{"compound": "monoclinic W3NbSe6Te2", "space_group": "Pm", "system": "neutral W vacancy (V_W) (site 3 of 3), periodic cell with 24 atoms", "method": "rVV10", "DOS within ~0.4 eV of E_F [states/eV per atom]": 0.506}